Computed values

1. TaNbB4 (Immm): r2SCAN meta-GGA single-crystal elastic constant C11 622 GPa, single-crystal elastic constant C12 131 GPa, single-crystal elastic constant C13 203 GPa, single-crystal elastic constant C22 621 GPa, single-crystal elastic constant C23 204 GPa, single-crystal elastic constant C33 456 GPa
2. C16H20N4O4 (P-1): r²SCAN+rVV10 single-crystal elastic constant C24 -2.4 GPa, single-crystal elastic constant C25 -5.0 GPa, single-crystal elastic constant C26 -2.0 GPa, single-crystal elastic constant C34 -5.3 GPa, single-crystal elastic constant C35 -9.1 GPa, single-crystal elastic constant C36 2.8 GPa